DFT results

r2SCAN run on umangite (Cu3Se2), (110)-oriented surface, outermost layer a half-occupied layer of Cu, subsurface Cu2Se2 finished: work function = 5.2 eV